formula  space group  functional  remark  energy relative to the Cmmm order with 33% unlike pairs [meV/atom]
ordered Cs₀.₇₅Rb₀.₂₅Cl  P4/mmm  GGA-PBEsol  doubtful: it includes the strain energy of another functional's geometry  0.396